Calculations on Al2GeTe [I-42d] with r2SCAN+rVV10 yield a magnetization M of 0.00 Bohr magnetons per atom.

Calculations on Y2Pd [Pnma, No. 62] with GGA-PBEsol yield a magnetization M of 0.00 Bohr magnetons per atom.